| crystal | space group | case | method | result |
|---|---|---|---|---|
| Zn5STe4 | R3m | - | MACE-MPA-0 (machine-learned potential) | atomic volume 28.0 Å3/atom |
| Ta₅C₃ | P6₃/mcm | - | PET-OMat-S (machine-learned potential) | wavenumber of the lowest-lying optical phonon at the Brillouin zone centre (negative if imaginary) -281.6 cm-1 |
| Sb₂CS | R3m | - | PBEsol | atomic volume 20.2 Å3/atom |
| Zn2SeTe | P3m1 | - | SCAN | enthalpy of formation -0.60 eV/atom |
| Pb₅SnSe₆ | P2/m | (010)-plane biaxial strain: +0.8% | GFN1-xTB (tight binding) | atomic volume 25.6 Å3/atom |
| Hf2TaNbC4 | C2/m | +3% biaxial strain in the (001) plane, other dimensions held | r2SCAN | electronic DOS in a window of about ±0.2 eV centered on the Fermi energy 0.305 states/eV per atom; strain energy 43.80 meV atom⁻¹; average of the two in-plane principal stresses (tension taken as positive) 18.62 GPa |
| HfFeCoNi | Pmm2 | - | PBEsol | crystal density 11.22 g cm⁻³; average nearest-neighbor distance ⟨dNN⟩ 2.498 Å; lattice parameter along the a axis 3.081 Å; lattice constant b 3.162 Å; unit-cell parameter c 5.347 Å; average nearest-neighbor distance at the 12-coordinate Hf site 2.723 Å |
| WGe₂ (tungsten digermanide) | I4/mmm | - | PBE | atomic volume 15.4 Å3/atom |